Relaxed structures from a DFT study of Sc(Me-amd)Cp adsorbed on Sc/Si-terminated ScSi(010) (axes c < a < b)

They can include metastable forms and reference structures, such as a clean host or a free molecule. Learned potentials proposed many of the starting structures, and made any amorphous part.

A slab (C9H14N2Sc45Si44), relaxed in rev-vdW-DF2 with the first 44 atoms held:
114
Lattice="13.552 0 0 -4.034 11.804 0 0 0 25" pbc="T T F"
Sc 0.741 0.536 6
Sc 8.998 1.61 6
Sc 3.703 2.683 6
Sc 11.96 3.756 6
Sc 6.666 4.829 6
Sc 1.371 5.902 6
Sc 9.628 6.975 6
Sc 4.334 8.048 6
Sc -0.961 9.121 6
Sc 7.296 10.194 6
Sc 2.001 11.267 6
Si 3.388 0 6.562
Si 11.645 1.073 6.562
Si 6.35 2.146 6.562
Si 1.056 3.219 6.562
Si 9.313 4.292 6.562
Si 4.018 5.365 6.562
Si -1.276 6.439 6.562
Si 6.981 7.512 6.562
Si 1.686 8.585 6.562
Si 9.943 9.658 6.562
Si 4.649 10.731 6.562
Si 10.164 0 8.182
Si 4.869 1.073 8.182
Si -0.425 2.146 8.182
Si 7.832 3.219 8.182
Si 2.537 4.292 8.182
Si 10.794 5.365 8.182
Si 5.5 6.439 8.182
Si 0.205 7.512 8.182
Si 8.462 8.585 8.182
Si 3.167 9.658 8.182
Si -2.127 10.731 8.182
Sc 7.517 0.536 8.744
Sc 2.222 1.61 8.744
Sc 10.479 2.683 8.744
Sc 5.184 3.756 8.744
Sc -0.11 4.829 8.744
Sc 8.147 5.902 8.744
Sc 2.852 6.975 8.744
Sc -2.442 8.048 8.744
Sc 5.815 9.121 8.744
Sc 0.52 10.194 8.744
Sc 8.777 11.267 8.744
Sc 4.864 1.072 10.945
Sc -0.425 2.147 10.94
Sc 7.83 3.224 10.947
Sc 2.529 4.287 10.943
Sc 10.798 5.371 10.948
Sc 5.498 6.439 10.933
Sc 0.206 7.511 10.94
Sc 8.469 8.593 10.941
Sc 3.165 9.656 10.932
Sc -2.132 10.731 10.937
Sc 6.134 11.803 10.933
Si 7.517 0.54 11.502
Si 2.227 1.615 11.5
Si 10.476 2.686 11.505
Si 5.167 3.751 11.487
Si -0.11 4.827 11.499
Si 8.157 5.917 11.489
Si 2.851 6.969 11.496
Si -2.45 8.045 11.499
Si 5.819 9.121 11.494
Si 0.52 10.195 11.49
Si 8.777 11.269 11.495
Si 9.013 1.589 13.127
Si 6.648 4.853 13.057
Si 4.32 8.065 13.122
Si 0.739 0.535 13.165
Si 3.696 2.688 13.183
Si 11.961 3.751 13.163
Si 1.376 5.904 13.177
Si 9.626 6.983 13.183
Si -0.962 9.124 13.163
Si 7.294 10.188 13.171
Si 2.003 11.268 13.156
Sc 11.648 1.063 13.568
Sc 1.056 3.219 13.575
Sc 4.043 5.382 13.623
Sc -1.271 6.445 13.562
Sc 6.956 7.495 13.622
Sc 1.685 8.592 13.564
Sc 9.942 9.659 13.573
Sc 4.65 10.727 13.563
Sc -0.652 11.801 13.559
Sc 6.373 2.165 13.705
Sc 9.287 4.278 13.706
Sc 6.701 4.772 15.646
H 3.834 6.465 15.719
H 6.002 8.022 15.739
N 6.914 2.512 15.834
N 8.785 3.872 15.835
H 5.137 1.399 15.869
H 10.387 5.223 15.871
C 4.775 6.203 16.231
C 5.942 7.045 16.246
C 5.983 1.633 16.544
C 7.998 2.987 16.527
C 9.908 4.487 16.545
H 6.449 0.676 16.835
H 10.677 3.751 16.833
C 4.92 5.246 17.275
C 6.788 6.593 17.296
H 5.541 2.108 17.439
H 9.592 5.051 17.442
H 4.198 4.47 17.523
H 7.75 7.028 17.563
H 9.026 1.548 17.734
C 8.389 2.446 17.869
C 6.164 5.479 17.925
H 7.519 2.141 18.462
H 8.966 3.17 18.455
H 6.559 4.916 18.768

A slab (C9H14N2Sc45Si44), relaxed in rev-vdW-DF2 with the first 44 atoms held:
114
Lattice="13.552 0 0 -4.034 11.804 0 0 0 25" pbc="T T F"
Sc 0.741 0.536 6
Sc 8.998 1.61 6
Sc 3.703 2.683 6
Sc 11.96 3.756 6
Sc 6.666 4.829 6
Sc 1.371 5.902 6
Sc 9.628 6.975 6
Sc 4.334 8.048 6
Sc -0.961 9.121 6
Sc 7.296 10.194 6
Sc 2.001 11.267 6
Si 3.388 0 6.562
Si 11.645 1.073 6.562
Si 6.35 2.146 6.562
Si 1.056 3.219 6.562
Si 9.313 4.292 6.562
Si 4.018 5.365 6.562
Si -1.276 6.439 6.562
Si 6.981 7.512 6.562
Si 1.686 8.585 6.562
Si 9.943 9.658 6.562
Si 4.649 10.731 6.562
Si 10.164 0 8.182
Si 4.869 1.073 8.182
Si -0.425 2.146 8.182
Si 7.832 3.219 8.182
Si 2.537 4.292 8.182
Si 10.794 5.365 8.182
Si 5.5 6.439 8.182
Si 0.205 7.512 8.182
Si 8.462 8.585 8.182
Si 3.167 9.658 8.182
Si -2.127 10.731 8.182
Sc 7.517 0.536 8.744
Sc 2.222 1.61 8.744
Sc 10.479 2.683 8.744
Sc 5.184 3.756 8.744
Sc -0.11 4.829 8.744
Sc 8.147 5.902 8.744
Sc 2.852 6.975 8.744
Sc -2.442 8.048 8.744
Sc 5.815 9.121 8.744
Sc 0.52 10.194 8.744
Sc 8.777 11.267 8.744
Sc 4.854 1.07 10.941
Sc 7.814 3.229 10.905
Sc 2.534 4.294 10.944
Sc 10.802 5.37 10.926
Sc 5.493 6.437 10.938
Sc 0.212 7.508 10.946
Sc 8.47 8.584 10.934
Sc -2.116 10.737 10.944
Sc 10.162 0.001 10.956
Sc -0.431 2.139 10.96
Sc 3.176 9.656 10.961
Si 7.499 0.536 11.479
Si 2.204 1.606 11.513
Si 10.478 2.696 11.476
Si 5.173 3.756 11.493
Si -0.113 4.82 11.504
Si 8.145 5.901 11.481
Si 2.863 6.984 11.513
Si -2.428 8.05 11.488
Si 5.808 9.112 11.501
Si 0.533 10.193 11.508
Si 8.792 11.274 11.502
Si 8.958 1.659 13.018
Si 9.651 6.948 13.102
Si 7.326 10.157 13.074
Si 0.723 0.528 13.19
Si 3.694 2.684 13.17
Si 11.944 3.722 13.168
Si 6.664 4.83 13.154
Si 1.373 5.898 13.175
Si 4.35 8.065 13.186
Si -0.948 9.111 13.174
Si 2.032 11.271 13.176
Sc 9.299 4.296 13.546
Sc 6.345 2.16 13.553
Sc 1.048 3.214 13.59
Sc 4.025 5.371 13.575
Sc -1.281 6.422 13.566
Sc 7.015 7.491 13.606
Sc 1.699 8.583 13.592
Sc 9.957 9.622 13.607
Sc -0.643 11.801 13.575
Sc 11.477 0.986 13.852
Sc 4.785 10.861 13.852
C 9.902 0.359 15.708
H 8.029 6.908 15.674
H 10.194 8.477 15.676
Sc 7.319 10.166 15.709
N 11.363 0.496 15.932
N 5.287 10.816 15.932
H 8.033 1.417 15.996
H 9.474 2.464 15.997
C 8.103 7.858 16.23
C 9.268 8.702 16.23
C 9.088 1.48 16.318
C 11.858 1.145 17.15
H 12.96 1.138 17.126
H 4.181 9.496 17.125
C 4.516 10.546 17.149
H 11.538 2.2 17.225
H 3.612 11.177 17.224
C 7.285 8.253 17.322
C 9.147 9.602 17.323
H 9.099 1.464 17.425
H 6.327 7.812 17.59
H 9.864 10.375 17.591
C 7.923 9.331 17.985
H 11.536 0.634 18.079
H 5.101 10.694 18.079
H 7.531 9.871 18.845

A slab (C9H14N2Sc45Si44), relaxed in rev-vdW-DF2 with the first 44 atoms held:
114
Lattice="13.552 0 0 -4.034 11.804 0 0 0 25" pbc="T T F"
Sc 0.741 0.536 6
Sc 8.998 1.61 6
Sc 3.703 2.683 6
Sc 11.96 3.756 6
Sc 6.666 4.829 6
Sc 1.371 5.902 6
Sc 9.628 6.975 6
Sc 4.334 8.048 6
Sc -0.961 9.121 6
Sc 7.296 10.194 6
Sc 2.001 11.267 6
Si 3.388 0 6.562
Si 11.645 1.073 6.562
Si 6.35 2.146 6.562
Si 1.056 3.219 6.562
Si 9.313 4.292 6.562
Si 4.018 5.365 6.562
Si -1.276 6.439 6.562
Si 6.981 7.512 6.562
Si 1.686 8.585 6.562
Si 9.943 9.658 6.562
Si 4.649 10.731 6.562
Si 10.164 0 8.182
Si 4.869 1.073 8.182
Si -0.425 2.146 8.182
Si 7.832 3.219 8.182
Si 2.537 4.292 8.182
Si 10.794 5.365 8.182
Si 5.5 6.439 8.182
Si 0.205 7.512 8.182
Si 8.462 8.585 8.182
Si 3.167 9.658 8.182
Si -2.127 10.731 8.182
Sc 7.517 0.536 8.744
Sc 2.222 1.61 8.744
Sc 10.479 2.683 8.744
Sc 5.184 3.756 8.744
Sc -0.11 4.829 8.744
Sc 8.147 5.902 8.744
Sc 2.852 6.975 8.744
Sc -2.442 8.048 8.744
Sc 5.815 9.121 8.744
Sc 0.52 10.194 8.744
Sc 8.777 11.267 8.744
Sc 4.862 1.062 10.936
Sc -0.443 2.148 10.942
Sc 7.832 3.217 10.944
Sc 2.523 4.291 10.936
Sc 10.797 5.362 10.939
Sc 5.5 6.442 10.945
Sc 0.22 7.509 10.944
Sc 8.462 8.585 10.939
Sc 3.171 9.657 10.947
Sc -2.126 10.729 10.936
Sc 6.124 11.802 10.945
Si 7.509 0.544 11.513
Si 2.211 1.607 11.481
Si 10.466 2.688 11.518
Si 5.172 3.748 11.467
Si -0.116 4.828 11.506
Si 8.156 5.907 11.488
Si 2.862 6.966 11.515
Si -2.436 8.046 11.473
Si 5.818 9.112 11.518
Si 0.523 10.192 11.498
Si 8.771 11.261 11.495
Si 3.672 2.666 13.107
Si 6.652 4.819 13.058
Si 9.66 6.994 13.095
Si 0.733 0.531 13.161
Si 8.981 1.632 13.18
Si 11.942 3.76 13.167
Si 1.376 5.894 13.182
Si 4.352 8.029 13.179
Si -0.96 9.117 13.16
Si 7.299 10.175 13.164
Si 1.994 11.275 13.177
Sc 11.64 1.056 13.561
Sc 6.324 2.181 13.634
Sc 1.042 3.208 13.566
Sc 4.045 5.333 13.632
Sc -1.278 6.444 13.571
Sc 1.693 8.588 13.574
Sc 9.949 9.651 13.565
Sc 4.644 10.739 13.566
Sc -0.658 11.801 13.563
Sc 9.262 4.352 13.74
Sc 7.021 7.439 13.744
Sc 6.718 4.847 15.667
H 5.107 2.006 15.768
H 3.536 4.177 15.821
N 8.996 5.073 15.84
N 7.625 6.957 15.837
H 10.106 3.288 15.931
H 6.27 8.565 15.926
C 5.337 2.929 16.323
C 4.488 4.084 16.361
C 8.51 6.161 16.52
C 9.855 4.145 16.586
C 7.001 8.056 16.584
H 10.807 4.611 16.892
H 7.735 8.816 16.904
C 6.322 3.081 17.337
C 4.962 4.936 17.395
H 9.36 3.724 17.48
H 6.438 7.709 17.47
H 7.11 2.365 17.565
H 4.524 5.893 17.675
H 9.918 7.227 17.732
C 9.045 6.556 17.866
C 6.098 4.323 17.993
H 9.385 5.693 18.45
H 8.306 7.101 18.465
H 6.679 4.724 18.822
